Cu<sub>2</sub>NiGeSe<sub>4</sub> (space group C2, No. 5) by r2SCAN -> nearest-neighbour bond length d(Ni–Se) 2.36 Å, nearest-neighbour bond length d(Cu–Se) 2.38 Å, nearest-neighbour bond length d(Ge–Se) 2.41 Å
Tl2Cr2USe6 (space group C2/m) by r²SCAN+rVV10 -> nearest-neighbour bond length d(Cr–Se) 2.58 Å, nearest-neighbour bond length d(U–Se) 2.81 Å, nearest-neighbour bond length d(Tl–Se) 3.23 Å